First-principles data

Q: What does r²SCAN give for Ni$_3$Ag$_3$Ga$_2$ [Pmmm, orthorhombic] (using the Ni$_3$Cu$_3$Ga$_2$ cell parameters)?
A: The DOS within ~0.2 eV of E$_F$ is 0.353 states/eV per atom, the Hill shear modulus is 98.69 GPa, the Young's modulus (Voigt–Reuss–Hill average) is 270.0 GPa, the polycrystalline Poisson's ratio ν (Hill average) is 0.368, the longitudinal wave speed c$_L$ in a polycrystal is 6.395 km/s and the v$_t$ (polycrystal) is 2.925 km/s.